{"compound": "TiVO₄", "system": "slab cut parallel to the (110) plane, ~14 Å slab cut parallel to {112} of the tetragonal parent structure, with Se occupying the outermost O sites", "method": "HSE06", "largest single-site spin moment (m_max) [μB]": 1.098}
{"compound": "CoMn₂TiO₆", "space_group": "R3", "method": "r2SCAN", "largest single-site spin moment (m_max) [μB]": 4.351}
{"compound": "(110) LiTiSi₂O₆ clinopyroxene surface", "space_group": "C2/c", "system": "12.6 Å thin film", "method": "HSE06", "largest single-site spin moment (m_max) [μB]": 0.749}
{"compound": "RbGdTe4", "space_group": "P4/nbm", "system": "(100) surface, 13.5 Å film", "method": "HSEsol", "largest single-site spin moment (m_max) [μB]": 7.100}
{"compound": "CrPd₅Te", "space_group": "P4/mmm", "method": "HSEsol", "remark": "not the ground state", "largest single-site spin moment (m_max) [μB]": 3.597}
{"compound": "HfCrRuAl", "space_group": "F4̄3m", "system": "V_Al⁰ center, cell size N_atoms = 32", "method": "LDA", "largest single-site spin moment (m_max) [μB]": 2.796}
{"compound": "CsFeCl₄", "space_group": "Pnma", "method": "r2SCAN", "largest single-site spin moment (m_max) [μB]": 3.885}
{"compound": "CaIrO4", "space_group": "P21/c", "system": "(010) surface, 5.1 Å film", "method": "r2SCAN+D3(BJ)-ATM", "largest single-site spin moment (m_max) [μB]": 0.373}
{"compound": "delafossite AgAlO₂", "space_group": "R3̄m", "system": "Ta_Ag center, 1 out of 7", "method": "HSE06", "remark": "doubtful: differences from other cells or methods may come from unequal k-meshes, smearings or other settings", "largest single-site spin moment (m_max) [μB]": 0.689}
{"compound": "Na3FeSiCO7", "space_group": "P21/m", "method": "BEEF-vdW", "remark": "not the ground state", "largest single-site spin moment (m_max) [μB]": 4.012}
{"compound": "(110) Cs₂CrF₆ surface", "space_group": "Fm3̄m", "system": "6.3 Å thin film", "method": "PBEsol+SOC", "largest single-site spin moment (m_max) [μB]": 1.875, "largest orbital moment magnitude on any atom [μB]": 0.353}
{"compound": "fergusonite LuNbO₄", "space_group": "C2/c", "system": "Re_Lu center, 1 out of 4", "method": "r2SCAN+D3(BJ)-ATM", "remark": "doubtful: the result may have an error that comes from the set-up or the analysis", "largest single-site spin moment (m_max) [μB]": 1.234}
{"compound": "K₂CuNiF₆", "space_group": "I4/mmm", "method": "r2SCAN", "remark": "doubtful", "largest single-site spin moment (m_max) [μB]": 1.682}
{"compound": "Co₂ZnSi", "system": "slab cut parallel to the (110) plane, ~11 Å thick, indexed on the ordered crystal's axes, outermost Co replaced by Ni", "method": "PBEsol", "remark": "doubtful", "largest single-site spin moment (m_max) [μB]": 0.121}
{"compound": "NpOI", "space_group": "P4/nmm", "method": "rev-vdW-DF2", "largest single-site spin moment (m_max) [μB]": 3.893}
{"compound": "mullite-type Bi₂Al₄O₉", "system": "Cr_Bi center, 1 out of 4", "method": "HSE06", "remark": "doubtful: two programs disagree under PBEsol", "largest single-site spin moment (m_max) [μB]": 2.483}